crystal & space group & case & method & remark & result \\
\hline
diamond cubic Si & Fd-3m & substitutional gold adjacent to substitutional germanium & DFT (r2SCAN) & at or just beyond a band edge in HSE06 & transition level ε(2+/1+) measured from the VBM -0.14 eV; transition level ε(1-/2-) measured from the VBM 0.97 eV \\
MgF2 & Pbcn & interstitial H & r2SCAN with HSE06 band edges & - & zero-phonon energy for hole capture at a centre of charge -1 6.90 eV; Franck–Condon relaxation energy on hole trapping by the -1 charge state 3.21 eV; mean phonon energy ħω for hole capture at q = -1 46 meV; lower limit of the Huang-Rhys parameter for hole capture at q = -1 70.3; classical activation barrier to radiationless hole capture at a centre of charge -1 1.06 eV; photoluminescence peak energy for radiative recombination of a valence-band hole with the defect in charge state -1 3.69 eV \\